Calculated properties

Cu2TiF6 in P42/mnm was studied in HSE06 hybrid DFT, where its theoretical minimum vertical gap between the valence and conduction bands equals 1.49 eV.
The (100) surface of Rb2MgAlGe2 in Pmma was studied in r2SCAN meta-GGA (remark: on (100), O next to Mg and Rb, H to Ge and Rb), where its adsorption energy ΔE_ads of H2O dissociated into neighboring fragments, calculated with r2SCAN equals -1.61 eV.